First-principles data

Calculations on a Zn substitutional on Si in wurtzite-stannite HgCu2SiSe4 (on 1 of 4 sublattice sites) with hybrid DFT (HSE06) yield a calculated max. energy gap near E_F of 0.972 eV and a calculated energy gap between occupied and unoccupied states of 0.000 eV.
With TPSSh, we obtain for a Lu substitutional on Sc (site 3 of 3) in In2Sc3Y2N7 (R3m, #160) (on 1 of 9 sublattice sites) a calculated max. energy gap near E_F of 1.361 eV and a calculated energy gap between occupied and unoccupied states of 1.361 eV.